Calculated properties

With DFT (r2SCAN), we obtain for Mo3N in P6322 (on the lattice of Ti3N) a min. optical phonon freq. at Γ (imag. as negative) of 102.3 cm-1. With DFT (r2SCAN), we obtain for AlFe2Mn in Fm-3m (remark: not the ground state; doubtful; without LO-TO splitting) a highest-frequency Γ mode without LO–TO splitting of 316 cm-1. With DFT (PBEsol), we obtain for LaPd5Al2 in I4/mmm a single-crystal elastic constant C33 of 189.2 GPa, a single-crystal elastic constant C44 of 57.51 GPa, a Poisson's ratio (Hill) of 0.336, a speed of sound (longitudinal, polycrystalline) of 4.723 km s⁻¹, a polycrystalline shear wave velocity of 2.345 km s⁻¹ and an elastic Debye temperature θD of 310.2 K. Calculations on CaF2 in Pnma with DFT (r2SCAN) yield an energy difference ΔE with respect to the fluorite structure of 34.69 meV per atom. Calculations on AgAlSe2 (silver aluminum selenide) in P-4m2 with DFT (r2SCAN) yield a mass density of 4.943 g/cm³, an average nearest-neighbor distance ⟨dNN⟩ of 2.473 Å, a unit-cell parameter a of 3.940 Å, a unit-cell edge length c of 6.336 Å and a ⟨d⟩ from the Al site to its 4 NNs of 2.414 Å. As measured, AgAlSe2 (chalcopyrite, I-42d) has a density of 5.07 g/cm³ (X-ray). Calculations on Mo2NiRh in I4/mmm with DFT (r2SCAN) yield a volume of 13.7 Å³ per atom. With PET-MAD-S 1.6 (machine-learned potential), we obtain for In3PSb2 in I-4m2 an E_form of -0.24 eV atom⁻¹. With HSEsol, we obtain for CrPd2Ni3P3 in Amm2 a theoretical energy gap of 0.00 eV. With r²SCAN+SOC, we obtain for Li3CeBi2 in P-3m1 (+0.75% biaxial strain in the (10-10) plane) a theoretical energy gap of 0.00 eV. Calculations on Al4In2P3Sb3 in P3m1 (on the lattice of In2Ga4P3Sb3) with DFT (r2SCAN) (remark: without LO-TO splitting) yield a highest-frequency Γ mode without LO–TO splitting of 451 cm-1. With DFT (PBEsol), we obtain for ClCsI4Rb4 in Immm a theoretical energy gap of 3.77 eV. With rSCAN, we obtain for AsBe2K2P in P-6m2 a volume of 21.7 Å³ per atom.